Calculated properties

LiSi4C2N3 (C2221, no. 20) by TASK → theoretical difference between the minimum direct gap and the fundamental gap with the TASK functional 0.16 eV
AcGe (Cmcm, no. 63) by r2SCAN meta-GGA → volume 30.4 Å^3/atom
Cs2Au2Se3 (C2/c) by DFT (PBE) → crystallographic density Dx 5.68 g/cm³, formation energy ΔEcp relative to the most competing phases 1 meV per atom, atomisation energy per atom 2.89 eV/atom
FeMo(SO4)3 (P21/c, no. 14) by r2SCAN meta-GGA → volume 12.7 Å^3/atom
Na3MgVO5 (C2/m, no. 12) by HSE06 hybrid DFT → theoretical minimum direct energy gap 3.43 eV
Li10Sm2Zn3 (I4/mmm) by r2SCAN meta-GGA → volume 21.1 Å^3/atom
YNi4Si2 (P42/mnm, no. 136), spin polarization neglected by r2SCAN meta-GGA → K0 167 GPa
Mn2PtO6 (P42/mnm, no. 136) by r2SCAN meta-GGA → volume 9.7 Å^3/atom
TlIn(CN2)2 (I-42d, no. 122) by r2SCAN+rVV10 → relative mass taken up as O2 in the first step 6.0 %
Ba4SbI5 (Cmmm, no. 65) by r2SCAN meta-GGA → electronic contribution to the dielectric constant from r2SCAN 4.19
NaAlSiO4 (I-4, no. 82) by AFQMC on cohesion (with the RPA's size correction) → cohesive energy from auxiliary-field quantum Monte Carlo 5.94 eV/atom, correlation fraction of the cohesive energy (E_coh^corr/E_coh) 29 %
Mg3B2N4 (P42/nnm, no. 134) by r2SCAN meta-GGA → volume 14.8 Å^3/atom
Lu2CdSnO6 (R3, no. 146) by DD-r2SCANH with spin-orbit coupling → theoretical VBM–CBM gap 5.45 eV
FeTiO3 (P1) by r2SCAN+U → crystallographic density Dx 4.75 g/cm³; vs experiment: FeTiO3 (ilmenite, R-3): density 4.72 g/cm³ (from specific gravity)
ordered AlOBr0.5Cl0.5 (Pmm2, no. 25) by r2SCAN+rVV10 → crystallographic density Dx 3.58 g/cm³, formation energy ΔEcp relative to the most competing phases 33 meV per atom, atomisation energy per atom 5.19 eV/atom
CsAu3Te2 (P-3m1, no. 164) by r2SCAN+rVV10 → E_f -0.38 eV/atom
Mn2CrSi (Fm-3m, no. 225) by DFT (PBE) → volume 10.9 Å^3/atom
Sc2CoNi3Si4 (P-4m2, no. 115) by r2SCAN meta-GGA → E_f -0.79 eV/atom
Y2CI (P63/mmc, no. 194) by r2SCAN+rVV10 → crystallographic density Dx 5.87 g/cm³, formation energy ΔEcp relative to the most competing phases -39 meV per atom, atomisation energy per atom 5.43 eV/atom, N(EF) 0.55 per eV per atom
GeAs (P3m1, no. 156) by r2SCAN+D4 → theoretical offset of the lowest direct gap above the band gap Eg in a free-standing single layer 0.55 eV, monolayer ionization potential 5.54 eV, vacuum level offset ΔE_vac between the two sides of an isolated layer 0.10 eV, theoretical band gap increase from bulk to freestanding monolayer 1.14 eV, 2D magnetization M2D of a freestanding layer 0 μB per nm²
ordered Mg0.5Hg0.5F2 (Cmmm, no. 65) by HSE06 hybrid DFT → theoretical minimum direct energy gap 4.43 eV
CoRh2Se4 (Cm, no. 8) by r2SCAN+rVV10 → E_f -0.42 eV/atom
DyRh3IrPb (R3m) by r2SCAN meta-GGA → volume 17.5 Å^3/atom
ScNiB (Pnma, no. 62) by r2SCAN meta-GGA → volume 12.0 Å^3/atom